{"compound": "2H-MoTe2 (P63/mmc) with Ta on 3.12% of the Mo sites (4.1×10²⁰ cm⁻³)", "system": "bulk layered crystal, periodic array of neutral dopants, at the undoped r2SCAN+rVV10 lattice, no spin-orbit coupling", "method": "r2SCAN on r2SCAN+rVV10 geometries", "remark": "not checked against measurements; the sampled k-points may miss some valleys", "E_VBM − EF of the pure host at equal hole concentration with a homogeneous compensating background charge [eV]": 0.120}
{"compound": "Ge (Fd-3m) with Al on 0.463% of the Ge sites (2.0×10²⁰ cm⁻³)", "system": "periodic array of neutral dopants, at the undoped r2SCAN lattice, no spin-orbit coupling, conduction band edge taken at L", "method": "DFT (r2SCAN)", "remark": "not checked against measurements", "EV − EF [eV]": 0.151, "distance of the Fermi level below the bottom of the conduction band [eV]": 0.595}
{"compound": "SiGe (F-43m) with Al on 3.12% of the Ge sites (7.3×10²⁰ cm⁻³)", "system": "ordered alloy, periodic array of neutral dopants, at the undoped r2SCAN lattice, no spin-orbit coupling", "method": "TASK on r2SCAN geometries", "remark": "not checked against measurements", "E_VBM − EF of the pure host at equal hole concentration with a homogeneous compensating background charge [eV]": 0.329}
{"compound": "2H polytype of MoSe2 (P63/mmc) with tantalum replacing 12.5% of the molybdenum (2.0×10²¹ dopant atoms per cm³)", "system": "bulk layered material, ordered neutral dopants, lattice constants fixed at pristine r2SCAN+rVV10 values, SOC neglected", "method": "LAK on r2SCAN+rVV10 geometries", "remark": "not checked against measurements; the sampled k-points may miss some valleys", "E_VBM − EF of the pure host at equal hole concentration with a homogeneous compensating background charge [eV]": 0.471}
{"compound": "2H-WSe2 (P63/mmc) with Nb on 12.5% of the W sites (2.0×10²¹ cm⁻³)", "system": "bulk layered crystal, periodic array of neutral dopants, at the undoped r2SCAN+rVV10 lattice, no spin-orbit coupling", "method": "LAK on r2SCAN+rVV10 geometries", "remark": "not checked against measurements", "E_VBM − EF (pristine host, rigid bands, equal hole concentration) [eV]": 0.466, "rigid-band DOS at EF of the host at the same p-type carrier concentration [per eV per cm³]": 1.1e+22}
{"compound": "2H-MoSe2 (P63/mmc) with As on 6.25% of the Se sites (2.0×10²¹ cm⁻³)", "system": "bulk layered crystal, periodic array of neutral dopants, at the undoped r2SCAN+rVV10 lattice, no spin-orbit coupling", "method": "HSE06 on r2SCAN+rVV10 geometries", "remark": "not checked against measurements; the sampled k-points may miss some valleys", "E_VBM − EF of the pure host at equal hole concentration with a homogeneous compensating background charge [eV]": 0.482}
{"compound": "heavily gallium-doped 3C-SiC (F-43m) with 1.56% silicon-site substitution (7.6×10²⁰ cm⁻³)", "system": "neutral dopants on a regular lattice, r2SCAN cell of the dopant-free crystal, SOC off", "method": "TASK on r2SCAN geometries", "remark": "not checked against measurements", "EV − EF [eV]": 0.095, "distance of the Fermi level below the bottom of the conduction band [eV]": 2.034}
{"compound": "GaN in the P63mc structure containing 6.1×10²⁰ beryllium impurities per cubic centimeter on 1.39% of the gallium lattice positions", "system": "neutral dopants on a regular lattice, r2SCAN cell of the dopant-free crystal, SOC off", "method": "TASK on r2SCAN geometries", "remark": "not checked against measurements", "E_VBM − EF (pristine host, rigid bands, equal hole concentration) [eV]": 0.106, "rigid-band DOS at EF of the host at the same p-type carrier concentration [per eV per cm³]": 9.2e+21}
{"compound": "Ge (Fd-3m) with In on 3.12% of the Ge sites (1.4×10²¹ cm⁻³)", "system": "periodic array of neutral dopants, at the undoped r2SCAN lattice, no spin-orbit coupling, conduction band edge taken at L", "method": "TASK on r2SCAN geometries", "remark": "not checked against measurements", "E_VBM − EF of the pure host at equal hole concentration with a homogeneous compensating background charge [eV]": 0.540}
{"compound": "GaAs (F-43m) with Zn on 1.56% of the Ga sites (3.4×10²⁰ cm⁻³)", "system": "periodic array of neutral dopants, at the undoped r2SCAN lattice, no spin-orbit coupling", "method": "LAK on r2SCAN geometries", "remark": "not checked against measurements", "EV − EF [eV]": 0.138, "distance of the Fermi level below the bottom of the conduction band [eV]": 1.529}
{"compound": "1.85 at.% Ga-substituted Si (Fd-3m, impurity density 9.2×10²⁰ cm⁻³)", "system": "neutral dopants on a regular lattice, r2SCAN cell of the dopant-free crystal, SOC off", "method": "DFT (r2SCAN)", "remark": "not checked against measurements", "E_VBM − EF (pristine host, rigid bands, equal hole concentration) [eV]": 0.286, "rigid-band DOS at EF of the host at the same p-type carrier concentration [per eV per cm³]": 5.1e+21}
{"compound": "2H-MoS2 (P63/mmc) with P on 6.25% of the S sites (2.3×10²¹ cm⁻³)", "system": "bulk layered crystal, periodic array of neutral dopants, at the undoped r2SCAN+rVV10 lattice, no spin-orbit coupling", "method": "TASK on r2SCAN+rVV10 geometries", "remark": "not checked against measurements", "E_VBM − EF (pristine host, rigid bands, equal hole concentration) [eV]": 0.741, "rigid-band DOS at EF of the host at the same p-type carrier concentration [per eV per cm³]": 8.1e+21}
{"compound": "heavily aluminum-doped 3C-SiC (F-43m) with 0.926% silicon-site substitution (4.5×10²⁰ cm⁻³)", "system": "neutral dopants on a regular lattice, r2SCAN cell of the dopant-free crystal, SOC off", "method": "DFT (r2SCAN)", "remark": "not checked against measurements", "E_VBM − EF of the pure host at equal hole concentration with a homogeneous compensating background charge [eV]": 0.066}
{"compound": "2H polytype of MoS2 (P63/mmc) with arsenic replacing 6.25% of the sulfur (2.3×10²¹ dopant atoms per cm³)", "system": "bulk layered material, ordered neutral dopants, lattice constants fixed at pristine r2SCAN+rVV10 values, SOC neglected", "method": "TASK on r2SCAN+rVV10 geometries", "remark": "not checked against measurements", "E_VBM − EF (pristine host, rigid bands, equal hole concentration) [eV]": 0.741, "rigid-band DOS at EF of the host at the same p-type carrier concentration [per eV per cm³]": 8.1e+21}
{"compound": "heavily aluminum-doped 3C-SiC (F-43m) with 1.56% silicon-site substitution (7.6×10²⁰ cm⁻³)", "system": "neutral dopants on a regular lattice, r2SCAN cell of the dopant-free crystal, SOC off", "method": "TASK on r2SCAN geometries", "remark": "not checked against measurements", "E_VBM − EF (pristine host, rigid bands, equal hole concentration) [eV]": 0.100, "rigid-band DOS at EF of the host at the same p-type carrier concentration [per eV per cm³]": 1e+22}
{"compound": "indium-doped 4H-SiC (P6_3mc) containing 1.0×10²¹ cm⁻³ of substitutional In_Si (2.08% of that sublattice)", "system": "periodically repeated neutral dopants, h site coordinated by 4 C, r2SCAN lattice constants of the pristine host, site symmetry 3m, no SOC", "method": "DFT (r2SCAN)", "remark": "not checked against measurements; another form is close in energy, and other methods may prefer it", "E_VBM − EF of the pure host at equal hole concentration with a homogeneous compensating background charge [eV]": 0.162}
{"compound": "bulk SiGe (F-43m) in which 0.926% of the germanium sites are occupied by boron (impurity density 2.2×10²⁰ cm⁻³)", "system": "neutral dopants arranged periodically in an ordered alloy, fixed undoped r2SCAN cell, without spin-orbit interaction", "method": "TASK on r2SCAN geometries", "remark": "not checked against measurements", "EV − EF [eV]": 0.151, "distance of the Fermi level below the bottom of the conduction band [eV]": 1.246}
{"compound": "3C-SiC (F-43m) with Al on 3.12% of the Si sites (1.5×10²¹ cm⁻³)", "system": "periodic array of neutral dopants, at the undoped r2SCAN lattice, no spin-orbit coupling", "method": "TASK on r2SCAN geometries", "remark": "not checked against measurements", "E_VBM − EF (pristine host, rigid bands, equal hole concentration) [eV]": 0.166, "rigid-band DOS at EF of the host at the same p-type carrier concentration [per eV per cm³]": 1.3e+22}
{"compound": "bulk GaAs (F-43m) in which 1.56% of the arsenic sites are occupied by silicon (impurity density 3.4×10²⁰ cm⁻³)", "system": "neutral dopants on a regular lattice, r2SCAN cell of the dopant-free crystal, SOC off", "method": "DFT (r2SCAN)", "remark": "not checked against measurements", "E_VBM − EF of the pure host at equal hole concentration with a homogeneous compensating background charge [eV]": 0.143}
{"compound": "P-4m2 Si3Ge with 7.5×10²⁰ Al atoms/cm³ occupying 2.08% of the Si positions", "system": "ordered alloy, periodic array of neutral dopants, site beside 2 Si and 2 Ge, at the undoped r2SCAN lattice, site symmetry mm2, no spin-orbit coupling", "method": "DFT (r2SCAN)", "remark": "not checked against measurements; another form is close in energy, and other methods may prefer it", "EV − EF [eV]": 0.265, "distance of the Fermi level below the bottom of the conduction band [eV]": 0.772}
{"compound": "P-4m2 Si3Ge with 3.8×10²⁰ B atoms/cm³ occupying 3.12% of the Ge positions", "system": "neutral dopants arranged periodically in an ordered alloy, fixed undoped r2SCAN cell, without spin-orbit interaction", "method": "TASK on r2SCAN geometries", "remark": "not checked against measurements", "EV − EF [eV]": 0.207, "distance of the Fermi level below the bottom of the conduction band [eV]": 0.966}
{"compound": "substitutional Ge_(1−x)Ga_x (Fd-3m, x = 3.12%, [Ga] = 1.4×10²¹ cm⁻³)", "system": "periodic dopants in the neutral charge state, undoped r2SCAN lattice vectors, spin-orbit effects omitted, bottom of the conduction band taken at L", "method": "HSE06 on r2SCAN geometries", "remark": "not checked against measurements", "E_VBM − EF (pristine host, rigid bands, equal hole concentration) [eV]": 0.489, "rigid-band DOS at EF of the host at the same p-type carrier concentration [per eV per cm³]": 4.7e+21}
{"compound": "bulk SiGe (F-43m) in which 1.56% of the silicon sites are occupied by gallium (impurity density 3.7×10²⁰ cm⁻³)", "system": "neutral dopants arranged periodically in an ordered alloy, fixed undoped r2SCAN cell, without spin-orbit interaction", "method": "LAK on r2SCAN geometries", "remark": "not checked against measurements", "E_VBM − EF (pristine host, rigid bands, equal hole concentration) [eV]": 0.187, "rigid-band DOS at EF of the host at the same p-type carrier concentration [per eV per cm³]": 3.1e+21}
{"compound": "InAs (F-43m) with Ge on 3.7% of the As sites (6.6×10²⁰ cm⁻³)", "system": "periodic array of neutral dopants, at the undoped r2SCAN+rVV10 lattice, no spin-orbit coupling", "method": "DFT (r2SCAN)", "remark": "not checked against measurements", "EV − EF [eV]": 0.200, "distance of the Fermi level below the bottom of the conduction band [eV]": 0.273}